| compound | symmetry | system | theory | remark | formation enthalpy [eV] |
|---|---|---|---|---|---|
| Bi1 In2 Ni6 Sb1 | P2, no. 3 | neutral In vacancy defect (site 1 of 2), 30-site supercell, all Δμ = 0 relative to the elemental phases | r2SCAN | doubtful: it includes the strain energy of another functional's geometry | 2.6 |
| Hf1 Ti1 W4 | F4̄3m, no. 216 | neutral W-on-Hf antisite defect, 24-site supercell, all Δμ = 0 relative to the elemental phases | PET-OMat-S (machine-learned potential) | - | 1.5 |
| Ge2 N4 Si1 | Cc, no. 9 | neutral Ge vacancy defect (site 1 of 2), 28-site supercell, all Δμ = 0 relative to the elemental phases | PBE | doubtful: it includes the strain energy of another functional's geometry | 7.0 |
| Ge2 N4 Sn1 | Imma, no. 74 | neutral Sn-on-Ge antisite defect (6-fold site), 28-site supercell, all Δμ = 0 relative to the elemental phases | MACE-MPA-0 (machine-learned potential) | - | 0.5 |